Computed values

At the MACE-MPA-0 (machine-learned potential) level, ScHfCoZn (space group P4mm) shows a formation energy of -0.3 eV/atom. According to r2SCAN+rVV10, Ca2VO4 (space group I4/mmm) (remark: doubtful: it includes the strain energy of another functional's geometry) has a formation energy of -3.1 eV/atom. At the GGA-PBEsol level, ZnBeSeTe (space group P3m1) shows a formation energy of -0.5 eV/atom. According to WC, Ta4Nb5 (space group I4/mmm) (remark: doubtful: it includes the strain energy of another functional's geometry) has a formation energy of 0.0 eV/atom. According to GGA-PBEsol, Ga4NPAs2 (space group C2) has a formation energy of -0.2 eV/atom. According to OFR2, NbWRu2Ni4Si10 (space group C2) (remark: doubtful: it includes the strain energy of another functional's geometry) has a formation energy of -0.3 eV/atom. According to PET-OMat-S (machine-learned potential), AgLi8 (space group I4/mmm) has a formation energy of -0.1 eV/atom. According to rVV10, C8H10FNO (space group P-1) has a formation energy of -0.4 eV/atom.